DFT results

Q: What does TM give for ScZr$_{2}$Al (space group I4/mmm)?
A: The cell volume per atom is 20.8 Å³/atom.

Task: estimate the LDA result for Ti$_{3}$MoSi$_{2}$Ge$_{2}$ (space group Pmm2).
Answer: calculated bandgap 0.00 eV

Q: What does PBEsol give for GaSb$_{2}$BP$_{4}$ (space group Pm)?
A: The Hill-averaged shear modulus G$_{H}$ is 25.75 GPa, the Hill Young's modulus E$_{H}$ is 63.74 GPa, the Poisson's ratio from the Hill-averaged bulk and shear moduli is 0.238, the longitudinal sound speed in the polycrystalline material is 4.120 km s⁻¹ and the shear sound speed (polycrystalline) is 2.416 km s⁻¹.

Task: estimate the PBEsol result for HfNb$_{3}$N$_{4}$ (space group Pmmm).
Answer: formation enthalpy -1.41 eV/atom

Q: What does HISS give for PbCdSn$_{2}$Se$_{4}$ (space group P2/m) (+1.5% uniaxial strain parallel to [100])?
A: The calculated bandgap is 0.00 eV.

Task: estimate the r²SCAN result for Hf$_{2}$NbC$_{3}$ (space group P$\bar{3}$m1) (+0.8% uniaxial strain parallel to [0001]).
Answer: lowest zone-center optical phonon frequency (negative if imaginary) 114.5 1/cm

Task: estimate the r²SCAN result for Ti$_{2}$InGa (space group P4/mmm) (at the lattice parameters of Ti$_{2}$InAl).
Answer: electronic density of states near the Fermi level (within about 0.2 eV) 0.638 states/eV per atom, avg. Fermi velocity v$_{F}$ 3.755 10⁵ m/s, orientationally averaged unscreened plasma frequency 4.135 eV, intraband plasma frequency ω$_{p}$ (E ∥ ab) 4.802 eV, Drude ħω_p (c-axis component) 2.272 eV and ρ × λ (directional average) 12.58 10⁻¹⁶ Ω m²

Task: estimate the r²SCAN result for VCu (space group P2$_{1}$/m).
Answer: electronic density of states near the Fermi level (within about 0.2 eV) 0.868 states/eV per atom, orientationally averaged unscreened plasma frequency 5.202 eV and ρ × λ (directional average) 7.603 10⁻¹⁶ Ω m²

Q: What does PBEsol give for IrGe (space group Pnma)?
A: The electronic density of states near the Fermi level (within about 0.4 eV) is 0.530 states/eV per atom and the maximum phonon frequency at Γ (simulation cell) is 260.7 1/cm.

Task: estimate the AK13 result for Ba$_{2}$NiN$_{2}$ (space group Fmmm).
Answer: net spin moment 0.00 Bohr magnetons per atom

Q: What does r2SCAN+rVV10 give for PbZnSeTe (space group R3m)?
A: The formation enthalpy is -0.45 eV/atom.

Q: What does rev-vdW-DF2+SOC give for SrNiCu$_{2}$ (space group R3m)?
A: The electronic density of states near the Fermi level (within about 0.2 eV) is 0.477 states/eV per atom.

Task: estimate the rMS-RPBEl result for Sc$_{2}$S (space group P$\bar{3}$m1).
Answer: cell volume per atom 21.3 Å³/atom

Q: What does optB88-vdW give for SnGeSSe (space group Pmmn)?
A: The formation enthalpy is -0.43 eV/atom.

Task: estimate the MACE-MPA-0 (machine-learned potential) result for SrCuAlSi2 (space group I-4m2).
Answer: formation enthalpy -0.36 eV/atom

Task: estimate the MACE-MPA-0 (machine-learned potential) result for LaAlTe$_{2}$ (space group P1).
Answer: cell volume per atom 29.8 Å³/atom

Task: estimate the PET-MAD-S 1.6 (machine-learned potential) result for Al$_{2}$TeSe$_{4}$ (space group I4/m) ((001)-plane biaxial strain: +1%).
Answer: E$_{strained}$ − E$_{unstrained}$ 0.653 meV/atom and direction-averaged in-plane stress σ$_{ip}$ (positive for tension) 0.378 GPa

Task: estimate the r2SCAN+rVV10 result for zirconium ditelluride (space group R$\bar{3}$m) (-1.2% uniaxial strain parallel to [11$\bar{2}$0]).
Answer: calculated bandgap 0.00 eV

Task: estimate the PBEsol result for sodium cyanide (space group Pnma) (remark: doubtful: two programs disagree under PBEsol).
Answer: lowest zone-center optical phonon frequency (negative if imaginary) 30.12 1/cm

Q: What does LAK give for ZrNbN$_{2}$ (space group P4/mmm) (remark: doubtful: the cell and its end members may not have kept one structure)?
A: The mixing enthalpy with respect to Fm$\bar{3}$m ZrN and Fm$\bar{3}$m NbN is -0.383 meV/atom.

Q: What does PBEsol give for RaSnCl$_{3}$F$_{3}$ (space group P1) (remark: doubtful: the cell and its end members may not have kept one structure)?
A: The mixing enthalpy with respect to R$\bar{3}$ RaSnF$_{6}$ and R$\bar{3}$ RaSnCl$_{6}$ is 16.01 meV/atom.

Q: What does optB86b-vdW give for Pd2In3 (space group P-3m1) (-1.6% biaxial strain in the (0001) plane) (remark: doubtful: the k-mesh, or the interpolation on it, may be too coarse)?
A: The E$_{strained}$ − E$_{unstrained}$ is 5.376 meV/atom and the direction-averaged in-plane stress σ$_{ip}$ (positive for tension) is -2.752 GPa.

Q: What does r2SCAN+D3(BJ) give for RbNaMgO$_{2}$ (space group C2/c) (+3% equibiaxial strain in (001), other strain components zero)?
A: The ε$_{s}$ is 11.9.

Task: estimate the PBEsol result for RuSbS (space group P2$_{1}$/c).
Answer: Hill-averaged shear modulus G$_{H}$ 95.96 GPa, Hill Young's modulus E$_{H}$ 237.6 GPa, Poisson's ratio from the Hill-averaged bulk and shear moduli 0.238, longitudinal sound speed in the polycrystalline material 5.977 km s⁻¹ and shear sound speed (polycrystalline) 3.504 km s⁻¹

Q: What does HSE06 give for MgZnSe$_{2}$ (space group P3m1) (-1% uniaxial strain parallel to [0001])?
A: The calculated bandgap is 2.78 eV.

Task: estimate the r²SCAN result for LaGa6Al (space group P4/mmm).
Answer: formation enthalpy -0.35 eV/atom

Task: estimate the PBE0-1/3 result for GaAl$_{2}$As$_{3}$ (space group P3m1) ((10$\bar{1}$0)-plane biaxial strain: +1%).
Answer: calculated bandgap 3.13 eV

Q: What does MS-B86bl give for SrCa2Au3 (space group P4/mmm)?
A: The cell volume per atom is 25.5 Å³/atom.

Q: What does optB88-vdW give for sodium aluminate (space group I$\bar{4}$2d)?
A: The calculated bandgap is 4.18 eV.

Q: What does BEEF-vdW give for BiAlO2S (space group P4mm)?
A: The formation enthalpy is -1.72 eV/atom.

Task: estimate the HSE06 result for Mg2ZnCdPt2O8 (space group Imm2) (remark: without LO-TO splitting).
Answer: ω$_{max}$(Γ) 699 1/cm

Q: What does r2SCAN+SOC give for In$_{4}$AlAs$_{5}$ (space group Imm2)?
A: The direction-averaged hole mass m$_{h}$ (harmonic mean) is 0.075 m0.